First-principles data

Task: estimate the r2SCAN+rVV10 result for AlN:Hf,C (layered hexagonal, planarity enforced, Hf = 8.33% of cations, C = 8.33% of anions) (fully relaxed Al44Hf4C4N44 supercell, one special quasi-random structure).
Answer: mean Al charge state from Bader partitioning, positive for electron loss 2.52 e, mean Hf charge state from Bader partitioning, positive for electron loss 2.29 e, mean N charge state from Bader partitioning, positive for electron loss -2.46 e and mean C charge state from Bader partitioning, positive for electron loss -2.86 e

Task: estimate the ωB97M-V//ωB97X-D3(BJ) result for the gas-phase dissociative electron attachment e⁻ + AlMe(NMe2)2 → AlMe(NMe2)⁻ + NMe2 (remark: not checked against measurements).
Answer: minimum energy thermochemically required for the reaction at 0 K 2.93 eV

Task: estimate the r2SCAN with HSE06 band edges result for C on Al's site in CuAu-ordered GaAlAs2 in P-4m2 (an ordered alloy, in the growth that favours it most, with chemical potentials relative to the elements of 0 eV for C and -1.25 eV for Al) (remark: not checked against measurements).
Answer: defect formation energy at the valence band maximum (q = +1) 3.08 eV, defect formation energy at the valence band maximum (q = 0) 4.32 eV, defect formation energy at the valence band maximum (q = -1) 5.81 eV, defect formation energy at the valence band maximum (q = -2) 7.98 eV, defect formation energy at the valence band maximum (q = -3) 10.13 eV and defect formation energy at mid-gap 4.01 eV

Q: What does r2SCAN+rVV10 give for WF6 on F-functionalized α-cristobalite SiO2(101) (4.9 F per nm²) (coverage 0.61 × 10¹⁴ cm⁻², molecular state) (remark: not checked against measurements)?
A: The adsorbate binding energy Eb (more negative = stronger binding) is -0.33 eV.

Q: What does PBEsol (partly with r2SCAN force constants) + T-matrix and Boltzmann transport give for a vacancy on Si's site in 4H-SiC in P63mc (4H polytype, quasi-cubic (k) Si site, charge +2, no free-carrier scattering, 1e20 defects/cm³) (remark: the same calculation in r2SCAN missed its lab check on dopants that give free carriers; the defect's scattering is probably a little low; the change in the bonds probably reaches beyond the atoms calculated; rough, as its electronic state depends on the k-points; a lower structure may have been missed; this charge state may not be the stable one; sensitive to a small gap between the defect's levels)?
A: The in-plane (⊥ c) lattice thermal conductivity at room temperature is 135 W/m-K and the κL ∥ c at room temperature is 123 W/m-K.

Task: estimate the r2SCAN+rVV10 result for vacancy-compensated Gd-doped Hf0.25Zr0.75O2 (monoclinic, P21/c) with 12.5% Gd on cation sites and 3.12% vacancies on O sites (fully relaxed Zr21Hf7Gd4O62 supercell, one special quasi-random structure).
Answer: ⟨Z*⟩ of Gd 4.00 e, ⟨Z*⟩ of Zr 5.20 e, ⟨Z*⟩ of Hf 5.18 e and ⟨Z*⟩ of O -2.60 e

Task: estimate the r2SCAN+rVV10//rev-vdW-DF2 result for the reaction CHCHCHCHC* → CCHCHCHC* + H* on Al-terminated γ-TiAl(110) (remark: not checked against measurements; the slab's lower magnetic state isn't used).
Answer: energy change of the surface reaction, each species adsorbed on its own -0.54 eV

Q: What does r2SCAN with a full core hole give for an O atom (neighbours Ga at 1.84 Å (which has 4 O), Ga at 1.84 Å (4 O), Zn at 2.03 Å (4 O); 3.77 Å from the defect) at an O vacancy (charge 0; the missing O was bonded to 1 In and 2 Ga; nearest metals Ga at 1.9 Å, In at 2.2 Å, Ga at 3.0 Å, In at 3.0 Å and Zn at 3.5 Å) in InGaZnO4 (amorphous) (broadening of 1 eV, energy axis shifted so the ZnO peak matches experiment) (remark: not checked against measurements; a learned potential made the glass; includes a lasting rearrangement of the glass)?
A: The oxygen K-edge photoabsorption cross section at peak 1 of 4 is 1.09 Mb, the maximum cross-section σ_max of O K-edge absorption peak 2 of 4 is 1.04 Mb, the maximum cross-section of the 3rd of 4 peaks in the O K-edge absorption spectrum is 0.63 Mb and the O K-edge NEXAFS peak height (absolute cross section, 4th of 4 peaks) is 0.40 Mb.